{"formula": "CuBiO3", "case": "(001) thin film, roughly 13 angstroms thick, using the ordered phase's crystallographic axes", "xc": "HSE06", "electron affinity χ [eV]": 4.4}